First-principles data

Task: estimate the r2SCAN ΔSCF on HSE06 geometries result for an added F atom (bonded to 2 Al at 1.80 to 1.97 Å with an angle of 103°; 5.1 Å into the amorphous Al2O3 from the interface) at an O vacancy with added F (charge +1; 5.1 Å into the amorphous Al2O3 from the interface) in a stack of a-Al2O3 on a-In3GaZn2O8 (remark: atoms' shifts narrowly missed their lab check; one small model of the interface).
Answer: core-level F 1s binding energy (on a scale that puts the mean O 1s line of the amorphous Al2O3 at 531 eV, calibrated to one measured line of each element) 687.25 eV